{"formula": "La₂Sc", "case": "thin (110)-oriented layer, about 10 Å thick", "xc": "HSE06", "work function [eV]": 2.8}
{"formula": "SrMg2Zn2", "sg": "I4/mmm", "case": "(100) surface, 13.3 Å film", "xc": "PBEsol", "work function [eV]": 3.4}
{"formula": "AuSnSb₂", "sg": "Cmmm, orthorhombic", "case": "(100)-oriented surface, 5.9 Å film", "xc": "vdW-DF3-opt2", "work function [eV]": 3.9}
{"formula": "V₂AuS₄", "sg": "Imm2, orthorhombic", "case": "(110)-oriented surface, 15.3 Å film", "xc": "HSE12s", "work function [eV]": 5.3}
{"formula": "Nb₃Al₈", "sg": "C2/m, monoclinic", "case": "(100)-oriented surface, 4.6 Å film", "xc": "PBEsol", "work function [eV]": 4.1}
{"formula": "Co₂PtCu₂", "sg": "Immm, orthorhombic", "case": "(110)-oriented surface, 4.2 Å film", "xc": "PBEsol", "work function [eV]": 5.2}
{"formula": "La₅Ag₄Cu", "sg": "P4/mmm, tetragonal", "case": "(101)-oriented surface, 10.8 Å film", "xc": "r2SCAN", "work function [eV]": 3.2}
{"formula": "MgYPd₄Sn₂", "sg": "R3̄m, rhombohedral", "case": "(101̄0)-oriented surface, 4.0 Å film", "xc": "HSE06", "work function [eV]": 3.5}
{"formula": "HfTi2Ga2", "sg": "P4/mbm", "case": "(100) surface, 3.6 Å film", "xc": "r²SCAN+SOC", "work function [eV]": 4.2}
{"formula": "Fe2CoNi3", "sg": "Cmmm", "case": "(010) surface, 10.4 Å film", "xc": "WC", "work function [eV]": 4.4}
{"formula": "Mg₂Zn₂Al", "sg": "P4/mbm, tetragonal", "case": "(100)-oriented surface, 13.2 Å film", "xc": "r2SCAN", "work function [eV]": 3.8}
{"formula": "UCuO₄", "sg": "P2₁/c, monoclinic", "case": "(010)-oriented surface, 9.9 Å film", "xc": "PBEsol", "work function [eV]": 6.2}
{"formula": "V4Pd5", "case": "(001) film, about 7 Å thick, with Ni for the outermost Pd", "xc": "PBEsol", "work function [eV]": 4.3}
{"formula": "Sc₆Ru₅Sn", "sg": "Immm, orthorhombic", "case": "(001)-oriented surface, 20.3 Å film", "xc": "r2SCAN", "work function [eV]": 4.0}
{"formula": "LiSrP", "sg": "P6̄m2, hexagonal", "case": "(112̄0)-oriented surface, 4.2 Å film", "xc": "r2SCAN", "work function [eV]": 1.8}
{"formula": "Ir3Rh", "case": "(111) film, about 9 Å thick, with Fe for the outermost Rh", "xc": "HISS", "remark": "doubtful", "work function [eV]": 5.4}
{"formula": "Li", "case": "thin (0001)-oriented layer, about 15 Å thick, with Mn for the outermost Li", "xc": "TASK", "work function [eV]": 3.2}
{"formula": "TaWCr₂", "sg": "Fm3̄m, cubic", "case": "(110)-oriented surface, 6.4 Å film", "xc": "MGGAC", "work function [eV]": 5.0}
{"formula": "ZrTiSi", "sg": "I4/mmm, tetragonal", "case": "(001)-oriented surface, 7.3 Å film", "xc": "HSE06", "work function [eV]": 3.2}
{"formula": "BaPt₂Ga₂", "case": "thin (100)-oriented layer, about 9 Å thick, with In for the outermost Ga", "xc": "r2SCAN", "work function [eV]": 3.3}
{"formula": "Fe3Al2", "sg": "Fdd2", "case": "(010) surface, 12.3 Å film", "xc": "PBEsol", "remark": "doubtful: the cells may differ in a second way, such as a distortion that only some of them made, so their differences needn't come from the stated change", "work function [eV]": 4.5}
{"formula": "Pd₂Ni₂AgIn₅", "sg": "P3m1, trigonal", "case": "(112̄0)-oriented surface, 6.6 Å film", "xc": "PBEsol", "work function [eV]": 4.5}
{"formula": "BaAg3Sb2", "sg": "C2/m", "case": "(110) surface, 13.2 Å film", "xc": "SCAN+rVV10", "work function [eV]": 3.5}
{"formula": "Pt5Zn4Ga", "sg": "P4/mmm", "case": "(101) surface, 8.4 Å film", "xc": "r2SCAN", "work function [eV]": 4.9}
{"formula": "Au2GaSn2", "sg": "Cmc21", "case": "(010) surface, 13.0 Å film", "xc": "HSE06", "work function [eV]": 4.2}
{"formula": "VPt₄", "sg": "I4/m, tetragonal", "case": "(101)-oriented surface, 9.8 Å film", "xc": "BEEF-vdW", "work function [eV]": 5.3}
{"formula": "In₂AlF₆", "sg": "C2/m, monoclinic", "case": "(010)-oriented surface, 3.6 Å film", "xc": "PBEsol", "remark": "doubtful", "work function [eV]": 5.7}
{"formula": "La2PdIn2", "sg": "C2/m", "case": "(010) surface, 4.0 Å film", "xc": "rev-vdW-DF2", "work function [eV]": 3.6}
{"formula": "IrRhZnSn", "case": "thin (110)-oriented layer, about 9 Å thick, with Pt for the outermost Ir", "xc": "HSE06", "work function [eV]": 4.9}
{"formula": "BaPt3As", "sg": "Cmcm", "case": "(100) surface, 12.7 Å film", "xc": "r²SCAN+SOC", "work function [eV]": 3.6}
{"formula": "Y₃Zn₂Al₃", "sg": "Cmcm, orthorhombic", "case": "(010)-oriented surface, 10.5 Å film", "xc": "vdW-DF-cx", "work function [eV]": 2.8}
{"formula": "HfNi₂Si₂", "sg": "I4/mmm, tetragonal", "case": "(100)-oriented surface, 5.6 Å film", "xc": "PBEsol", "work function [eV]": 4.7}